PBEsol at r2SCAN's lattice run on zinc-blende GaAs, Li interstitial next to a Mg-on-Ga substitution, charge 0, C2v symmetry, local vibrational mode: the 3rd highest of 6 finished: harmonic wavenumber (64-site cell, one k-point) = 372 cm-1
LAK ΔSCF on r2SCAN geometries run on a-In-Zn-O (cation ratio In:Zn = 1:2), Zn atom (neighbours O at 1.85, 1.89 and 1.98 Å; nearest metal Zn at 2.91 Å; 2.8 Å from the defect) at interstitial H (charge +1; as a hydroxyl; nearest metals Zn at 2.3 Å, In at 2.7 Å, Zn at 2.8 Å, In at 2.9 Å and Zn at 3.0 Å) (remark: not checked against measurements; a learned potential made the glass; includes a lasting rearrangement of the glass; without the cell's charged background, about 0.2 eV higher per unit of positive charge) finished: core-level Zn 2p binding-energy shift (relative to its element's mean in the defect-free film) = 0.52 eV
HSE06 on r2SCAN geometries run on a-Ga-Zn-O (cation ratio Ga:Zn = 5:1), Ga atom (bonded to 5 O; 3.90 Å from the defect) at interstitial H (charge +1; as a hydroxyl; nearest metals Ga at 2.4 Å, Ga at 2.5 Å, Ga at 2.9 Å, Ga at 3.1 Å and Zn at 3.3 Å) (remark: such values missed their lab check; a learned potential made the glass; the sign means little, as η is near 1) finished: quadrupole coupling C_Q of ⁷¹Ga = 20.5 MHz
r2SCAN run on tetragonal Ti2CN [I41/amd], B interstitial, lowest-energy configuration, first shell of B: 1 N + 2 C + 1 Ti finished: Bader charge of B = 1.38 e, Bader volume of B = 3.0 Å³
HSE06 ΔSCF on r2SCAN+rVV10 geometries run on monoclinic HfO2(001) after amination, with bridge-bonded NH2 at 3.8 nm⁻² and bridge-bonded OH at 3.8 nm⁻², C atom (in C7H5CoO2; bonded to O and Co, and to N of the surface) of reacted CoCp(CO)2 (turned into C7H7CoNO2 (with NH2 from the slab, on Hf)), coverage 0.95 × 10¹⁴ cm⁻² (remark: not checked against measurements; the surface is metastable, as it has a lower form; other products may be lower; less sure, as electrons probably drifted into a level that the hole pulls down) finished: core-level C 1s binding-energy shift (relative to C bonded to O and Co in gaseous CoCp(CO)2) = -1.45 eV
r2SCAN molecular dynamics run on siloxane-bridged bare quartz SiO2(0001) (α phase), one impact of a neutral 50 eV Ar atom, normal incidence, impact parameters 1.66 Å to top-layer O and 1.59 Å to O at depth 0.2 Å, slab at 0 K, depth measured from the topmost host atom, positive inward (remark: one trajectory, not a mean) finished: depth of the projectile (at 549.8 fs) = 4.07 Å
PBEsol ΔSCF on HSE06 geometries run on Si4O5N2-covered Si(001), Si atom (bonded to 4 Si at 2.34 to 2.37 Å; 2.6 Å from the defect's centre; 7.5 Å into the Si from the other interface) at interstitial H (charge -1; 7.9 Å into the Si from the interface) in a stack (remark: atoms' shifts narrowly missed their lab check; one small model of the interface; the frozen core made Si's shifts 12% too large in test molecules) finished: core-level Si 2p binding-energy shift (relative to the same atom without the defect) = -0.53 eV, initial-state part of the Si 2p shift (relative to the same atom without the defect) = -0.49 eV, final-state (screening) part of the Si 2p shift (relative to the same atom without the defect) = -0.04 eV
r2SCAN run on amorphous Ga-Zn oxide (Ga:Zn = 1:1), Ga atom (bonded to 5 O; to 4 O without the defect; 2.67 Å from the defect) at interstitial H (charge +1; as a hydroxyl; nearest metals Ga at 2.4 Å, Zn at 2.4 Å, Ga at 2.7 Å, Ga at 2.7 Å and Zn at 2.9 Å) (remark: such values missed their lab check; a learned potential made the glass; includes a lasting rearrangement of the glass) finished: quadrupole coupling C_Q of ⁷¹Ga = 20.1 MHz, field-gradient asymmetry η = 0.86
collision-limit rate theory on ωB97M-V//ωB97X-D3(BJ) run on vapor-phase conversion of ScHBr2 and BH3 into ScH2Br and BH2Br by exchange of ligands (remark: not checked against measurements; no saddle was found, and the real rate may be far lower; the pair may be trapped as a complex) finished: log10 of an upper bound on the rate constant in cm³ molecule⁻¹ s⁻¹ (100 °C, high-pressure limit) = -27.6, log10 of an upper bound on the rate constant in cm³ molecule⁻¹ s⁻¹ (200 °C, high-pressure limit) = -23.6, log10 of an upper bound on the rate constant in cm³ molecule⁻¹ s⁻¹ (300 °C, high-pressure limit) = -20.9, log10 of an upper bound on the rate constant in cm³ molecule⁻¹ s⁻¹ (400 °C, high-pressure limit) = -19.0
HSE06-D3//r2SCAN+rVV10 run on SiH2Cl2 adsorbed on AlN(10-10) whose surface Al and N atoms each bind a single F and a single H, respectively, coverage 1.08 per nm², reacted: split into SiH2FCl (with F from the surface, unbound) and Cl (on Al), 1 Si-Cl bond opened (remark: not checked against measurements; other products may be lower) finished: reactive adsorption energy from the gas (negative if exothermic) = -0.80 eV
r2SCAN+rVV10 run on Mg/Ta co-substituted Pca2₁ Hf0.5Zr0.5O2 (Mg on 6.25% of cation sites, Ta on 12.5% of cation sites), fully relaxed Hf13Zr13Ta4Mg2O64 supercell, one special quasi-random structure finished: mean Born effective charge of Ta = 6.18 e, mean Born effective charge of Hf = 5.26 e, mean Born effective charge of Zr = 5.33 e, mean Born effective charge of Mg = 2.39 e, mean Born effective charge of O = -2.61 e
HSE06 on r2SCAN geometries run on a-Ga-Zn-O (cation ratio Ga:Zn = 2:1), O atom (bonded to 2 Ga and 1 Zn at 1.81 to 2.04 Å), quenched structure 7, no defects (remark: such values missed their lab check; a learned potential made the glass) finished: quadrupole coupling C_Q of ¹⁷O = 5.73 MHz
RPBE//rev-vdW-DF2 run on BHOC(CF3)(CHC(CF3)(O))(a) → BOC(CF3)(CHC(CF3)(O))(a) + H(a) on iridium(100) (remark: not checked against measurements) finished: reaction energy (each species adsorbed separately) = -0.86 eV
binary-encounter-Bethe (BEB) theory on G0W0 levels//ωB97X-D3(BJ) run on gaseous Cu(NHMe), name: (methylamido)copper (remark: not checked against measurements) finished: peak total electron-impact ionization cross section = 10.3 Å², electron energy at the peak of the ionization cross section = 90 eV
r2SCAN run on amorphous In-Ga oxide (In:Ga = 1:1), In atom (bonded to 6 O at 2.05 to 2.43 Å) (the lower in coupling of 2 such), defect-free, quenched sample 7 (remark: such values missed their lab check, which had only other elements; a learned potential made the glass) finished: quadrupole coupling C_Q of ¹¹⁵In = -378 MHz, field-gradient asymmetry η = 0.41
ωB97M-V/SMD//B3LYP-D4 with 12 explicit outer waters run on [Sn(C2H8NO)2(OH)2]²⁺(aq), seesaw, singlet, ligand bound by 2 alcohol OH, protonated at amine N ×2 and coordinated alcohol O ×2; ligand, in any protonation state: ethanolamine finished: total intrinsic atomic orbital charge on the outer waters = 0.21 e